Calculated properties

the reaction MoF6* → MoF5* + F* on Mo(110) precovered with 10.7 O per nm², 1.12 nm² cell by rev-vdW-DF2 (remark: this method missed its lab check on clean surfaces' barriers; the layer has a lower arrangement that the search missed; the layer rearranges into a higher form than its reference, and a lower one may exist; the clean surface's value is doubtful) → energy of the transition state less that on the clean surface, both relative to the gas 0.90 eV
first transition state in the aqueous cleavage of the Ge-F bond of Ge(OH)3-F by HF, 3 further explicit waters, etchant at 1 mol/L, associative path; at this point: Ge-F forms and H transfer by B3LYP-D4/C-PCM → Ge-F distance (bond to the leaving group) 1.781 Å, magnitude of the imaginary frequency 139 cm-1, Ge-F distance (forming bond) 2.409 Å, angle between the forming bond and the bond to the leaving group 172 degrees
HfO2:Al,W (6.25 and 3.12 cat%, respectively) in the monoclinic P21/c phase, stress-free, one quasi-random Hf29Al2WO64 cell by HSE06 (remark: not checked against measurements) → mean optical permittivity 4.27
reaction TiCpCl3* + Si* → TiCpCl2* + SiCl* on Si/Ti-terminated C54-TiSi2(131) (axes a < b < c) by RPBE//rev-vdW-DF2 (remark: the barrier may be too low, as DFT didn't follow the whole path) → activation barrier from the separately adsorbed reactants 0.57 eV
amorphous Ga-Zn oxide (Ga:Zn = 5:1), O atom (bonded to 2 Ga; to 2 Ga and 1 Zn without the defect; 1.61 Å from the defect) at interstitial H (charge -1; as a hydroxyl; nearest metals Ga at 2.3 Å, Ga at 2.4 Å, Ga at 2.6 Å, Zn at 2.7 Å and Ga at 3.1 Å) by LAK on r2SCAN geometries (remark: such values missed their lab check; a learned potential made the glass; metals trap two of the electrons) → quadrupole coupling C_Q of ¹⁷O -5.45 MHz
β-gallium(III) oxide, Se_{O}, on the O site with 3 Ga neighbours at a mean 1.91 Å, net spin 0 μB at charge +2 and 1 μB at charge +1 by HISS (remark: a lower electronic state was found; one charge is never the lowest (negative U); the host also self-traps holes; such values missed their lab check) → vertical photoionization energy (hole release from charge +2) 5.10 eV
gaseous NiH(dmamp), name: (1-dimethylamino-2-methyl-2-propoxo)hydridonickel by binary-encounter-Bethe (BEB) theory on Hartree-Fock orbitals with an ωB97M-V threshold (remark: not checked against measurements; its ionization threshold is unsure) → electron-impact ionization rate coefficient (Maxwellian electrons, kT = 2 eV) 4e-16 m³/s, electron-impact ionization rate coefficient (Maxwellian electrons, kT = 3 eV) 3.3e-15 m³/s, electron-impact ionization rate coefficient (Maxwellian electrons, kT = 5 eV) 2.2e-14 m³/s, electron-impact ionization rate coefficient (Maxwellian electrons, kT = 10 eV) 1.3e-13 m³/s
substitutional tantalum on an tungsten site in a-W50Si20N30, mean over sites by PBEsol on r2SCAN geometries (remark: not checked against measurements; a learned potential made the glass) → substitution energy (against bulk Ta and bulk W) -1.07 eV
rock salt magnesia, O_{i}, net spin 1 μB at charge -1 and 0 μB at charge -2 by HSE06 + one-dimensional multiphonon theory (remark: one charge is never the lowest (negative U); the carrier changes its orbital on the way; one vibration describes it poorly; such values missed their lab check badly, and real capture can be far faster) → direct multiphonon capture cross-section at 300 K (electron capture at charge -1) 3.7e-21 cm², direct multiphonon capture cross-section at 150 K (electron capture at charge -1) 1.6e-22 cm², direct multiphonon capture cross-section at 450 K (electron capture at charge -1) 1.9e-20 cm², direct multiphonon capture coefficient at 300 K (electron capture at charge -1) 7.2e-14 cm³/s, activation energy of the capture cross-section near 300 K (electron capture at charge -1) 0.11 eV
interstitial H near the interface of nitrided SiO2 on Si(110), 5.1 Å into the amorphous SiO2 from interface 2, bonded to 1 O at charge +1, bonded to 1 Si at charge -1 by HSE06 (remark: one site in one model; one charge is only metastable; its depth differs with its charge; this method missed its lab check; includes rebonding) → mass-weighted displacement ΔQ between the charge states (+1/0) 4.9 amu^½ Å
Ti (titanium) in P6_3/mmc, vacancy-mediated migration of Ir, on Ti's site, paired with a vacancy of Ti by r²SCAN (remark: not checked against measurements) → solute-vacancy binding energy (positive if they attract) 0.36 eV
Ta4N3 in I4/mmm, H bound to the N vacancy, the lowest of the inequivalent N sites, H next to 6 Ta by r²SCAN → Bader charge of H -0.69 e, Bader volume of H 4.2 Å³
clean GaN(0001) with N adatoms, strained by −1.5% in its plane, reaction 2 N (adatoms) → N2(g) (desorption of a group V dimer) at two adatoms in neighbouring hollows (bare N and bare N), not counting the cost of moving one adatom there from the 2×2 pattern, 1.02 nm² cell by r2SCAN+rVV10 → zero-point correction to the reaction energy (to the separated products) -0.06 eV
OH-terminated α-cristobalite SiO2(101) bearing 4.9 single Si–OH groups per square nanometer, C atom (in C3H9O4Si; bonded to 3 H and O; one of 2 alike) of the adsorbed product of the step O-SiMe2(OMe)* + O3 → O-SiMe(OMe)(OOOMe)* (earlier: SiMe2(OMe)2 binds at O-H and loses OMe as MeOH), coverage 0.61 per nm² by r2SCAN ΔSCF on r2SCAN+rVV10 geometries (remark: its lab check passed, but had no case like this; the product may have lower forms) → core-level C 1s binding energy (from the vacuum level of the adsorbate-free surface, calibrated to one measured line) 292.20 eV
HfZrO4 (HZO) in Pc, V_{O}–V_{Zr}, on the O site with 1 Hf + 2 Zr neighbours at a mean 2.11 Å, net spin 1 μB at charge +1 and 0 μB at charge 0, in a metastable form at charge +1 by r²SCAN → mass-weighted displacement ΔQ between the charge states (+1/0) 2.79 amu^½ Å, largest displacement of an atom between the charge states (+1/0) 0.15 Å
monoclinic hafnia in P2_1/c, Nb_{Hf}–S_{O}, charge 0, spin 1/2, on the O site with 3 Hf at a mean 2.08 Å, about C1 symmetry, nucleus: O with 2 Hf at 2.07 to 2.08 Å and 1 Nb at 2.09 Å, 2.09 Å from the atom with the most spin by r2SCAN on HSE06 geometries (remark: the sign means little, as η is near 1) → quadrupole coupling eQVzz/h of ¹⁷O 2.21 MHz
one O2 molecule on free-standing monolayer 1H-MoS2 with one Mo vacancy, dissociated and chemisorbed by RPBE-D3(0) on r2SCAN+rVV10 geometries (remark: one such state, which may not be the lowest) → net spin moment 2 μB
m-zirconium dioxide, Cl_{O}–Ga_{Zr}, in its lowest form at each charge by DD-r2SCAN (remark: not checked against measurements) → lowest principal value of the elastic dipole (positive if it expands the crystal) (charge 0) -3.0 eV, middle principal value of the elastic dipole (positive if it expands the crystal) (charge 0) 9.9 eV, highest principal value of the elastic dipole (positive if it expands the crystal) (charge 0) 15.2 eV
CH3CH2OH* on hfac-precovered Ir(111) (1.9 hfac/nm²), 1.61 nm² cell, hfac: hexafluoroacetylacetonate by r2SCAN+rVV10//rev-vdW-DF2 (remark: the same calculation in rev-vdW-DF2 missed its lab check on clean surfaces; the clean surface's cell may differ in width) → change in adsorption energy from the clean surface (positive if weaker) -0.44 eV
dissociation of adsorbed SiBrI2 to adsorbed SiI2 and Br on Sc/Si-terminated ScSi(010) (unit cell with c < a < b) by r2SCAN+rVV10//rev-vdW-DF2 (remark: the same calculation in rev-vdW-DF2 missed its lab check; the saddle is mainly another motion than the bond's breaking; a reactant or product has no intact minimum; further bonds break past the saddle) → activation barrier from the adsorbed reactant 0.01 eV
non-crystalline In–Ga–Zn oxide with [In]:[Ga]:[Zn] = 4:2:3, O atom (bonded to 1 In, 1 Ga and 2 Zn; 2.97 Å from the defect) at an O vacancy (charge 0; the missing O was bonded to 1 In, 1 Ga and 1 Zn; nearest metals Ga at 1.7 Å, Zn at 1.9 Å, In at 2.4 Å, Zn at 3.0 Å and Zn at 3.5 Å) by HSE06 on r2SCAN geometries (remark: such values missed their lab check; a learned potential made the glass) → quadrupole coupling C_Q of ¹⁷O 3.08 MHz
bare wurtzite ZnO(10-10), ordered monolayer of the carboxylic acid C11H5F17O2 (R-COOH → RCOO* + H*, R = 1H,1H,2H,2H-perfluorodecyl, H* on a surface anion), 2.98 molecules per nm², 1 per cell by rev-vdW-DF2 (remark: this kind of calculation missed its lab check; such tilts were far too large) → tilt of the tails from the surface normal 40 degrees
Al(CH3)2Cl(a) → Al(CH3)Cl(a) + CH3(a) on Al-terminated RuAl(100) with 11.2 adsorbed CO per nm², 1.07 nm² cell by harmonic transition-state theory on r2SCAN+rVV10//rev-vdW-DF2 (remark: the same calculation in rev-vdW-DF2 missed its lab check on clean surfaces' barriers; the layer rearranges into a higher form than its reference, and a lower one may exist; the barrier may be far too high, as the top wasn't joined to the reactant; no saddle, as the path falls straight to the products; may be too fast, as any rise to the separated fragments isn't counted) → log10 of the forward rate constant in s⁻¹ (200 °C) -21.9, log10 of the forward rate constant in s⁻¹ (300 °C) -16.4, log10 of the forward rate constant in s⁻¹ (400 °C) -12.6, log10 of the reaction probability per collision from the gas (300 °C, if the layer doesn't block it) -30.6
substitutional Al on the Ga site near the interface of Al0.25Ga0.75N grown pseudomorphically on GaN(0001), 1.6 Å into the GaN from interface 2, the N face, (000-1), of GaN against Al0.25Ga0.75N, at a site bonded to 4 N by r²SCAN (remark: one site in one model; shallow levels aren't counted) → stable charge across the gap of GaN 0.00 e
Si2CN4 in Aea2, Zr on C's site by DD-RSH-CAM → zero phonon line (electron capture at charge +1) 4.85 eV, relaxation energy (electron capture at charge +1) 0.96 eV, mean phonon energy (electron capture at charge +1) 91 meV, lower bound on the Huang Rhys factor (electron capture at charge +1) 10.5, classical barrier to nonradiative capture (electron capture at charge +1) 3.97 eV, emission peak if radiative (electron capture at charge +1) 3.89 eV
atomic chlorine adsorbed on suspended monolayer 2H-WS2 subjected to 2% equibiaxial tension by rev-vdW-DF2 (remark: such values missed their lab check) → transition level above valence band (+1/0) -0.07 eV, transition level below conduction band (+1/0) 1.52 eV, transition level relative to the vacuum level (+1/0) -5.94 eV, transition level above valence band (0/-1) 0.88 eV, transition level below conduction band (0/-1) 0.57 eV, transition level relative to the vacuum level (0/-1) -4.99 eV
gaseous [CuI]2, name: copper monoiodide dimer by binary-encounter-Bethe (BEB) theory on G0W0 levels//ωB97X-D3(BJ) (remark: not checked against measurements) → total electron-impact ionization cross section at 70 eV 15.7 Å², total electron-impact ionization cross section at 100 eV 15.9 Å², total electron-impact ionization cross section at 200 eV 14.1 Å², total electron-impact ionization cross section at 500 eV 9.43 Å², total electron-impact ionization cross section at 1000 eV 6.11 Å²
C-type yttria, V_{Y}, on the Y site with 6 O neighbours at a mean 2.28 Å, net spin 0 μB at charge -1 and 1 μB at charge -2, in a metastable form at charge -2 by DD-r2SCAN (remark: one charge is never the lowest (negative U); a lower electronic state was found; the carrier changes its orbital on the way; one vibration describes it poorly; from an extrapolated curve; such barriers missed their lab check, and real ones can be far lower) → classical capture barrier from the configuration-coordinate curves (electron capture at charge -1) 0.02 eV
the reaction C2H6* → C2H5* + H* on W(110) by harmonic transition-state theory on r2SCAN+rVV10//rev-vdW-DF2 (remark: the same calculation in rev-vdW-DF2 missed its lab check on barriers) → log10 of the forward rate constant in s⁻¹ (200 °C) 6.6, log10 of the forward rate constant in s⁻¹ (300 °C) 7.5, log10 of the forward rate constant in s⁻¹ (400 °C) 8.1, log10 of the backward rate constant in s⁻¹ (300 °C, per site at unit coverages) -1.0, log10 of the reaction probability per collision from the gas (300 °C) -4.0
corundum (aluminum oxide), La_{Al}–V_{O}, net spin 0 μB at charge +2 and 1 μB at charge +1, in a metastable form at charge +2 by r²SCAN (remark: such values missed their lab check) → emission width at 0 K (electron capture at charge +2) 0.68 eV, emission width at 0 K (hole capture at charge +1) 0.68 eV
CCHCHCHCCHCHC adsorbed on Pt(111) by optB88-vdW//rev-vdW-DF2 (remark: the same calculation in rev-vdW-DF2 missed its lab check) → formation energy (against CH4(g) and H2(g)) 8.61 eV
one H trapped in an O vacancy in amorphous In2O3, mean over sites by DD-PBE0 + transition-state theory with r2SCAN prefactors (remark: a learned potential made the glass; not checked against measurements; in r2SCAN it would probably ionise first at some sites) → log10 of the lowest-barrier hop's rate per second (charge +1, H moves among the metals, at 400 °C) 0.2